Simulation summary

## CsMoF7 (Pa-3)
r²SCAN results
calculated least direct gap: 3.95 eV

## Ti11Pt4Zn9 (Cmmm)
r²SCAN results
mean Bader basin volume (Ti): 11.5 Å³
mean Bader basin volume (Pt): 22.5 Å³
mean Bader basin volume (Zn): 17.9 Å³

## Pd8Sb2Se (C2/m)
r²SCAN results
absorption of a small sphere in water (400 to 700 nm): 20 μm²/μm³
absorption of a small sphere in water (700 to 1350 nm): 5.8 μm²/μm³

## Mn3(P2O7)2 (P-1)
r²SCAN+U shifted to the HSE06 gap results
refractive index at 589 nm (at 29° from c): 1.51
refractive index at 589 nm (at 43° from a): 1.57
refractive index at 589 nm (at 32° from b): 2.13

## ZrSn2F8 (C2/m)
r²SCAN+rVV10 results
electrons per atom (filled shells, Zr 4d): 1.5
band centre from the valence band top (filled shells, Zr 4d): -5.38 eV
electrons per atom (filled shells, Sn 5s): 1.7
band centre from the valence band top (filled shells, Sn 5s): -3.03 eV
electrons per atom (filled shells, Sn 5p): 0.8
band centre from the valence band top (filled shells, Sn 5p): -3.69 eV

## Cu3GaF8 (P21)
r²SCAN+U results
electrons per atom (filled shells, F 2p): 5.6
band centre from the valence band top (filled shells, F 2p): -5.70 eV

## BiSc3N2 (P63/mmc)
r²SCAN results
electrons per atom (filled shells, Bi 6s): 1.7
band centre from the Fermi level (filled shells, Bi 6s): -11.95 eV
electrons per atom (filled shells, Bi 6p): 3.4
band centre from the Fermi level (filled shells, Bi 6p): -3.74 eV
electrons per atom (filled shells, Sc 3d): 1.6
band centre from the Fermi level (filled shells, Sc 3d): -3.26 eV

## Cs2NiH6 (Fm-3m)
r²SCAN results
calculated band gap: 3.8 eV